Within r2SCAN+rVV10, Cmcm YSi(010) on P42/mnm MgTa2O6(101) is found to have a shortest nearest-neighbour distance across the interface of 2.12 angstrom and a potential step due to the interface dipole of -1.43 eV.

Within r2SCAN+rVV10, the Ti2AlC(0001)/NaI(100) interface is found to have a shortest nearest-neighbour distance across the interface of 2.81 angstrom and a potential step due to the interface dipole of 2.93 eV.

the LaCuO3(01-12)/Ba2OTe(001) interface was studied in r2SCAN+rVV10, where its shortest nearest-neighbour distance across the interface equals 2.00 angstrom and its potential step due to the interface dipole equals 2.75 eV.

Within r2SCAN+rVV10, the Ta(110)/IrF3(11-20) interface, lattice match 3 is found to have a shortest nearest-neighbour distance across the interface of 2.00 angstrom and a potential step due to the interface dipole of -3.65 eV.